a-InGaZnO$_{4}$ (cooling rate 270 K/ps), O atom (neighbours Ga at 1.81 Å (which has 4 O), In at 2.07 Å (6 O), In at 2.26 Å (6 O)), undefected host, quenched structure no. 1, broadening width 1 eV, energies corrected to reproduce the experimental peak in ZnO by r²SCAN with half a core hole (remark: not checked against measurements; a learned potential made the glass) -> O K-edge absorption cross section at the 1st of 3 peaks 0.97 Mb, oxygen K-edge photoabsorption cross section at peak 2 of 3 0.86 Mb, σ$_{abs}$ at the 3rd of 3 O K-edge peaks 0.82 Mb